DFT results

rev-vdW-DF2 run on Sc3InN4 (space group #221) (remark: doubtful: it includes the strain energy of another functional's geometry) finished: ScN–InN mixing energy (Fm-3m endmembers as reference) = 56.71 meV/atom